Relaxed structures from a DFT study of interstitial Au at the Lomer edge dislocation in Si (Fd-3m)

They can include metastable forms and reference structures, such as a clean host or a free molecule. Learned potentials proposed many of the starting structures, and made any amorphous part.

The defect in the dipole's cell (AuSi560, net moment 1 μB), relaxed in r2SCAN:
561
Lattice="19.118 -19.3038 -1.9265 19.1181 19.3038 1.9234 0 0 15.3992" pbc="T T T"
Si 33.207 -4.809 -0.066
Si 19.274 -17.175 0.017
Si 21.269 -15.816 0.008
Si 17.481 -15.743 0.046
Si 15.889 -11.673 0.003
Si 19.63 -11.719 0.004
Si 23.467 -11.718 -0.001
Si 12.121 -11.554 0
Si 25.44 -10.362 -0.004
Si 10.188 -10.29 -0.001
Si 14.043 -10.288 0.001
Si 17.776 -10.309 0.001
Si 21.548 -10.33 -0.001
Si 8.262 -6.468 -0.001
Si 12.103 -6.468 -0.001
Si 15.811 -6.306 -0.001
Si 19.507 -6.189 -0.003
Si 23.362 -6.166 -0.006
Si 27.29 -6.061 -0.014
Si 31.178 -6.091 -0.045
Si 10.183 -5.233 -0.001
Si 6.48 -5.016 -0.001
Si 13.885 -5.018 -0.002
Si 17.559 -4.808 -0.002
Si 21.366 -4.8 -0.004
Si 25.243 -4.741 -0.007
Si 29.221 -4.602 -0.01
Si 9.013 -1.241 -0.002
Si 11.389 -1.244 -0.002
Si 31.534 -0.856 0.034
Si 5.457 -0.755 -0.002
Si 14.967 -0.756 -0.003
Si 1.639 -0.695 -0.001
Si 18.834 -0.7 -0.004
Si 22.703 -0.659 -0.005
Si 26.646 -0.545 -0.008
Au 33.774 -1.283 0.937
Si 33.011 -3.46 1.839
Si 21.421 -14.457 1.937
Si 19.561 -13.061 1.947
Si 23.412 -13.111 1.928
Si 15.827 -12.983 1.929
Si 10.185 -9.009 1.924
Si 14.039 -9.004 1.925
Si 17.771 -8.976 1.927
Si 21.537 -8.944 1.926
Si 25.427 -8.935 1.923
Si 29.286 -8.931 1.919
Si 8.253 -7.743 1.924
Si 12.115 -7.742 1.924
Si 15.881 -7.616 1.925
Si 19.612 -7.553 1.925
Si 23.451 -7.561 1.923
Si 27.344 -7.492 1.923
Si 10.191 -3.989 1.924
Si 6.589 -3.717 1.925
Si 13.797 -3.719 1.924
Si 17.365 -3.453 1.923
Si 21.17 -3.432 1.922
Si 25.066 -3.352 1.922
Si 8.508 -2.471 1.923
Si 11.879 -2.475 1.925
Si 5.008 -2.081 1.924
Si 15.386 -2.09 1.922
Si 19.168 -2.044 1.922
Si 22.999 -2.016 1.922
Si 26.925 -1.907 1.928
Si 35.991 -1.684 1.904
Si 7.954 1.907 1.925
Si 12.446 1.903 1.922
Si 3.969 2.042 1.931
Si 16.443 2.031 1.921
Si 20.3 2.064 1.921
Si 24.1 2.106 1.92
Si 31.035 2.441 1.921
Si 27.628 2.483 1.919
Si 10.198 3.121 1.923
Si 6.064 3.359 1.926
Si 14.338 3.352 1.921
Si 18.283 3.448 1.921
Si 22.111 3.469 1.921
Si 25.702 3.726 1.921
Si 32.944 3.72 1.924
Si 29.344 3.97 1.916
Si 8.248 7.487 1.921
Si 12.12 7.49 1.919
Si 16.026 7.582 1.919
Si 19.868 7.576 1.92
Si 23.604 7.631 1.921
Si 27.377 7.746 1.921
Si 10.179 8.927 1.916
Si 14.043 8.944 1.917
Si 17.942 8.971 1.92
Si 21.714 8.994 1.921
Si 25.452 9.011 1.922
Si 23.666 13.003 1.923
Si 19.951 13.128 1.922
Si 16.06 13.159 1.923
Si 18.077 14.515 1.913
Si 21.915 14.503 1.925
Si 18.935 -18.493 1.968
Si 17.623 -14.426 1.97
Si 29.024 -3.22 1.977
Si 31.122 -2.055 1.998
Si 34.651 2.212 2.005
Si 10.187 -10.29 3.849
Si 8.264 -6.469 3.85
Si 12.103 -6.468 3.85
Si 19.508 -6.188 3.85
Si 31.228 -6.04 3.842
Si 10.184 -5.234 3.849
Si 6.483 -5.018 3.849
Si 13.886 -5.018 3.85
Si 17.559 -4.807 3.848
Si 21.368 -4.799 3.849
Si 33.283 -4.718 3.83
Si 9.003 -1.239 3.849
Si 11.382 -1.24 3.849
Si 14.966 -0.757 3.847
Si 18.832 -0.7 3.848
Si 22.699 -0.658 3.848
Si 31.889 -0.601 3.805
Si 7.555 0.556 3.85
Si 12.835 0.553 3.848
Si 16.772 0.678 3.847
Si 20.641 0.721 3.847
Si 24.508 0.775 3.849
Si 34.108 0.765 3.827
Si 28.111 1.239 3.839
Si 10.194 4.581 3.848
Si 14.212 4.749 3.846
Si 18.103 4.818 3.845
Si 21.92 4.826 3.845
Si 25.603 5.027 3.845
Si 33.016 5.028 3.847
Si 29.32 5.228 3.839
Si 8.233 6.044 3.849
Si 12.151 6.045 3.845
Si 16.102 6.179 3.845
Si 19.967 6.207 3.845
Si 23.675 6.317 3.846
Si 27.396 6.465 3.842
Si 31.232 6.476 3.849
Si 21.71 10.333 3.845
Si 25.448 10.297 3.846
Si 14.036 10.379 3.841
Si 17.938 10.364 3.843
Si 16.014 11.748 3.841
Si 23.604 11.688 3.846
Si 12.097 11.816 3.839
Si 19.864 11.756 3.845
Si 18.338 15.865 3.839
Si 22.141 15.861 3.849
Si 20.341 17.275 3.849
Si 19.247 -17.182 3.886
Si 17.397 -15.826 3.86
Si 21.249 -15.82 3.866
Si 15.885 -11.671 3.853
Si 19.635 -11.71 3.869
Si 23.468 -11.716 3.854
Si 12.119 -11.554 3.851
Si 25.441 -10.361 3.851
Si 14.04 -10.286 3.852
Si 17.774 -10.309 3.853
Si 21.553 -10.324 3.859
Si 15.811 -6.305 3.85
Si 23.365 -6.165 3.852
Si 27.286 -6.079 3.872
Si 25.248 -4.741 3.852
Si 29.216 -4.637 3.885
Si 5.424 -0.752 3.852
Si 1.562 -0.685 3.856
Si 26.63 -0.538 3.852
Si 36.026 -0.525 3.914
Si 3.623 0.686 3.852
Si 30.496 1.236 3.852
Si 6.177 4.754 3.852
Si 33.455 -3.312 5.747
Si 18.856 -18.57 5.774
Si 17.574 -14.474 5.785
Si 21.408 -14.464 5.787
Si 19.53 -13.094 5.781
Si 23.402 -13.115 5.778
Si 15.819 -12.985 5.778
Si 10.185 -9.01 5.775
Si 14.038 -9.003 5.777
Si 17.769 -8.975 5.777
Si 21.54 -8.938 5.78
Si 25.426 -8.939 5.782
Si 29.293 -8.928 5.771
Si 8.254 -7.744 5.775
Si 12.114 -7.742 5.775
Si 15.88 -7.615 5.776
Si 19.611 -7.553 5.776
Si 23.454 -7.56 5.778
Si 27.341 -7.504 5.788
Si 10.187 -3.987 5.774
Si 6.578 -3.717 5.774
Si 13.796 -3.716 5.774
Si 17.375 -3.451 5.773
Si 21.197 -3.428 5.773
Si 25.138 -3.337 5.772
Si 29.276 -3.121 5.769
Si 8.5 -2.472 5.773
Si 11.875 -2.473 5.774
Si 4.986 -2.089 5.774
Si 15.39 -2.09 5.772
Si 19.182 -2.044 5.772
Si 23.036 -2.012 5.772
Si 35.584 -1.985 5.755
Si 27.032 -1.891 5.772
Si 31.54 -1.895 5.769
Si 7.944 1.905 5.775
Si 12.443 1.903 5.772
Si 3.948 2.038 5.779
Si 16.441 2.031 5.771
Si 20.296 2.065 5.772
Si 24.09 2.109 5.773
Si 34.52 2.102 5.768
Si 27.618 2.476 5.765
Si 31.005 2.473 5.772
Si 10.193 3.119 5.773
Si 6.051 3.354 5.775
Si 14.337 3.352 5.771
Si 18.281 3.448 5.771
Si 22.105 3.472 5.772
Si 25.696 3.724 5.77
Si 32.924 3.726 5.772
Si 29.312 3.987 5.767
Si 8.249 7.489 5.774
Si 12.122 7.492 5.77
Si 16.027 7.582 5.769
Si 19.868 7.576 5.769
Si 23.604 7.631 5.77
Si 27.377 7.744 5.768
Si 10.181 8.929 5.771
Si 14.045 8.946 5.768
Si 17.943 8.972 5.767
Si 21.714 8.995 5.769
Si 25.453 9.01 5.769
Si 23.672 13 5.772
Si 19.96 13.127 5.768
Si 16.078 13.17 5.751
Si 18.092 14.517 5.771
Si 21.922 14.5 5.77
Si 19.203 -17.23 7.696
Si 17.386 -15.834 7.708
Si 21.223 -15.848 7.698
Si 15.883 -11.673 7.702
Si 19.624 -11.721 7.698
Si 23.468 -11.715 7.696
Si 12.118 -11.558 7.701
Si 25.439 -10.368 7.697
Si 14.038 -10.289 7.7
Si 17.772 -10.311 7.7
Si 21.546 -10.332 7.698
Si 8.265 -6.469 7.699
Si 12.105 -6.467 7.699
Si 15.814 -6.302 7.7
Si 19.516 -6.185 7.699
Si 23.382 -6.156 7.699
Si 27.33 -6.036 7.695
Si 31.263 -6.023 7.682
Si 10.185 -5.233 7.699
Si 6.484 -5.018 7.699
Si 13.887 -5.017 7.699
Si 17.564 -4.807 7.698
Si 21.379 -4.797 7.697
Si 25.272 -4.732 7.697
Si 33.331 -4.72 7.675
Si 29.291 -4.573 7.695
Si 8.997 -1.239 7.698
Si 11.378 -1.239 7.698
Si 5.409 -0.757 7.699
Si 14.967 -0.757 7.697
Si 1.54 -0.695 7.701
Si 18.836 -0.7 7.697
Si 22.707 -0.658 7.697
Si 35.905 -0.648 7.694
Si 26.65 -0.539 7.696
Si 31.95 -0.543 7.695
Si 7.544 0.553 7.698
Si 12.834 0.552 7.697
Si 3.604 0.68 7.7
Si 16.774 0.677 7.696
Si 20.645 0.721 7.696
Si 24.516 0.774 7.696
Si 34.09 0.775 7.7
Si 28.112 1.247 7.695
Si 30.496 1.247 7.698
Si 10.191 4.58 7.697
Si 14.212 4.749 7.695
Si 6.17 4.751 7.7
Si 18.102 4.819 7.695
Si 21.917 4.828 7.696
Si 25.601 5.027 7.695
Si 33.013 5.026 7.699
Si 29.308 5.234 7.694
Si 8.229 6.042 7.697
Si 12.151 6.044 7.695
Si 16.101 6.179 7.694
Si 19.965 6.209 7.695
Si 23.673 6.317 7.695
Si 27.388 6.472 7.696
Si 31.227 6.472 7.698
Si 21.713 10.331 7.694
Si 25.451 10.293 7.697
Si 14.044 10.383 7.691
Si 17.939 10.369 7.688
Si 23.608 11.685 7.696
Si 12.107 11.821 7.692
Si 16.018 11.761 7.682
Si 19.868 11.757 7.692
Si 18.291 15.887 7.694
Si 22.116 15.855 7.697
Si 20.311 17.268 7.697
Si 18.865 -18.566 9.621
Si 17.592 -14.458 9.618
Si 21.42 -14.455 9.602
Si 19.541 -13.084 9.619
Si 23.409 -13.112 9.612
Si 15.82 -12.986 9.626
Si 10.186 -9.01 9.624
Si 14.039 -9.004 9.624
Si 17.772 -8.975 9.624
Si 21.54 -8.943 9.621
Si 25.432 -8.935 9.615
Si 29.3 -8.922 9.612
Si 8.255 -7.744 9.624
Si 12.116 -7.742 9.624
Si 15.882 -7.616 9.624
Si 19.614 -7.553 9.622
Si 23.456 -7.561 9.619
Si 27.352 -7.494 9.609
Si 10.186 -3.987 9.624
Si 6.577 -3.716 9.624
Si 13.796 -3.715 9.623
Si 17.376 -3.451 9.622
Si 21.2 -3.427 9.622
Si 25.145 -3.335 9.62
Si 33.454 -3.333 9.61
Si 29.29 -3.116 9.62
Si 8.498 -2.472 9.623
Si 11.874 -2.472 9.623
Si 4.983 -2.09 9.624
Si 15.391 -2.09 9.622
Si 19.185 -2.044 9.622
Si 23.04 -2.012 9.621
Si 35.565 -2.005 9.619
Si 27.041 -1.891 9.619
Si 31.553 -1.896 9.621
Si 7.939 1.903 9.622
Si 12.443 1.902 9.621
Si 3.94 2.033 9.623
Si 16.442 2.031 9.62
Si 20.297 2.065 9.621
Si 24.092 2.108 9.621
Si 34.513 2.101 9.635
Si 27.615 2.481 9.622
Si 30.996 2.478 9.622
Si 10.191 3.118 9.62
Si 6.044 3.35 9.621
Si 14.336 3.351 9.62
Si 18.281 3.448 9.62
Si 22.106 3.471 9.621
Si 25.693 3.727 9.621
Si 32.918 3.725 9.626
Si 29.307 3.992 9.623
Si 8.25 7.488 9.621
Si 12.125 7.492 9.618
Si 16.029 7.583 9.618
Si 19.867 7.578 9.618
Si 23.604 7.63 9.621
Si 27.377 7.742 9.625
Si 10.185 8.928 9.619
Si 14.05 8.946 9.616
Si 17.943 8.976 9.615
Si 21.715 8.995 9.62
Si 25.453 9.009 9.623
Si 29.305 9.012 9.623
Si 23.674 12.999 9.621
Si 19.968 13.122 9.619
Si 16.101 13.153 9.614
Si 18.105 14.513 9.617
Si 21.924 14.496 9.621
Si 19.285 -17.157 11.489
Si 17.431 -15.803 11.541
Si 21.276 -15.801 11.524
Si 15.887 -11.673 11.549
Si 19.629 -11.721 11.546
Si 23.465 -11.72 11.542
Si 25.439 -10.365 11.539
Si 10.188 -10.29 11.55
Si 14.041 -10.288 11.549
Si 17.775 -10.311 11.548
Si 21.547 -10.331 11.545
Si 8.265 -6.469 11.548
Si 12.105 -6.467 11.549
Si 15.814 -6.305 11.548
Si 19.514 -6.187 11.547
Si 23.375 -6.161 11.544
Si 27.31 -6.06 11.528
Si 31.251 -6.036 11.534
Si 10.185 -5.233 11.548
Si 6.484 -5.018 11.548
Si 13.888 -5.018 11.547
Si 17.563 -4.808 11.547
Si 21.376 -4.799 11.546
Si 25.265 -4.738 11.541
Si 33.321 -4.727 11.538
Si 29.259 -4.615 11.517
Si 8.999 -1.239 11.548
Si 11.379 -1.239 11.548
Si 5.413 -0.756 11.548
Si 14.967 -0.757 11.546
Si 1.545 -0.694 11.549
Si 18.836 -0.7 11.546
Si 22.706 -0.659 11.545
Si 35.911 -0.649 11.545
Si 26.646 -0.54 11.542
Si 7.547 0.554 11.547
Si 12.835 0.552 11.546
Si 3.61 0.682 11.55
Si 16.774 0.677 11.545
Si 20.644 0.72 11.545
Si 24.515 0.774 11.545
Si 28.109 1.246 11.548
Si 30.491 1.241 11.542
Si 10.193 4.58 11.543
Si 6.172 4.749 11.543
Si 14.213 4.749 11.544
Si 18.103 4.819 11.545
Si 21.918 4.828 11.546
Si 25.601 5.027 11.548
Si 8.229 6.037 11.54
Si 12.152 6.043 11.542
Si 16.103 6.179 11.543
Si 19.965 6.21 11.544
Si 23.673 6.318 11.546
Si 21.714 10.331 11.546
Si 25.45 10.296 11.547
Si 14.048 10.381 11.54
Si 17.944 10.363 11.543
Si 16.026 11.75 11.541
Si 23.607 11.686 11.547
Si 12.12 11.829 11.534
Si 19.87 11.755 11.546
Si 18.285 15.881 11.546
Si 22.113 15.853 11.547
Si 20.305 17.263 11.548
Si 12.121 -11.555 11.55
Si 31.926 -0.562 11.564
Si 34.086 0.76 11.564
Si 33.013 5.023 11.553
Si 29.314 5.227 11.557
Si 27.392 6.466 11.552
Si 31.228 6.472 11.55
Si 19.09 -18.441 13.424
Si 29.274 -8.948 13.448
Si 29.216 -3.178 13.428
Si 31.418 -2.006 13.413
Si 34.569 2.141 13.447
Si 17.602 -14.452 13.476
Si 21.417 -14.461 13.471
Si 19.547 -13.078 13.473
Si 23.409 -13.113 13.471
Si 15.827 -12.983 13.476
Si 10.185 -9.009 13.474
Si 14.039 -9.005 13.474
Si 17.77 -8.977 13.473
Si 21.536 -8.946 13.471
Si 25.424 -8.938 13.465
Si 8.253 -7.743 13.474
Si 12.116 -7.742 13.473
Si 15.881 -7.617 13.473
Si 19.611 -7.554 13.471
Si 23.449 -7.564 13.468
Si 27.341 -7.498 13.458
Si 10.188 -3.988 13.473
Si 6.58 -3.717 13.473
Si 13.798 -3.718 13.472
Si 17.374 -3.452 13.472
Si 21.192 -3.429 13.47
Si 25.126 -3.342 13.468
Si 33.415 -3.33 13.475
Si 8.502 -2.471 13.473
Si 11.878 -2.475 13.471
Si 4.991 -2.087 13.475
Si 15.39 -2.09 13.471
Si 19.181 -2.044 13.471
Si 23.031 -2.014 13.469
Si 35.592 -1.963 13.496
Si 27.017 -1.901 13.462
Si 7.952 1.906 13.469
Si 12.445 1.903 13.471
Si 3.962 2.04 13.47
Si 16.443 2.031 13.47
Si 20.298 2.065 13.47
Si 24.095 2.107 13.471
Si 31.021 2.444 13.476
Si 27.621 2.477 13.477
Si 10.197 3.12 13.468
Si 6.059 3.355 13.47
Si 14.339 3.352 13.47
Si 18.282 3.448 13.47
Si 22.108 3.471 13.47
Si 25.698 3.725 13.473
Si 32.928 3.72 13.48
Si 29.33 3.971 13.481
Si 8.245 7.482 13.462
Si 12.122 7.489 13.466
Si 16.027 7.581 13.468
Si 19.867 7.577 13.471
Si 23.604 7.631 13.472
Si 27.376 7.745 13.475
Si 10.175 8.918 13.455
Si 14.046 8.944 13.465
Si 17.942 8.972 13.47
Si 21.714 8.995 13.471
Si 25.452 9.012 13.473
Si 23.673 13 13.472
Si 19.965 13.123 13.473
Si 16.095 13.152 13.468
Si 18.1 14.513 13.473
Si 21.922 14.497 13.473
Si 36.253 -0.49 15.305
Si 7.574 0.558 15.396
Si 12.837 0.553 15.396
Si 3.668 0.688 15.402
Si 16.774 0.678 15.395
Si 20.643 0.72 15.395
Si 24.516 0.77 15.393
Si 28.121 1.241 15.399
Si 30.514 1.207 15.4
Si 10.193 4.58 15.394
Si 14.213 4.749 15.395
Si 6.176 4.752 15.396
Si 18.103 4.818 15.395
Si 21.92 4.826 15.396
Si 25.603 5.028 15.397
Si 33.021 5.027 15.401
Si 29.318 5.23 15.398
Si 8.232 6.043 15.393
Si 12.151 6.044 15.393
Si 16.102 6.179 15.394
Si 19.967 6.207 15.395
Si 23.675 6.317 15.396
Si 27.395 6.466 15.398
Si 31.234 6.473 15.399
Si 21.71 10.332 15.397
Si 25.448 10.298 15.397
Si 14.034 10.377 15.39
Si 17.936 10.365 15.396
Si 23.604 11.688 15.397
Si 12.077 11.79 15.364
Si 16.012 11.752 15.395
Si 19.864 11.756 15.397
Si 18.286 15.891 15.396
Si 22.118 15.856 15.397
Si 20.317 17.274 15.401
Si 34.464 0.963 15.468
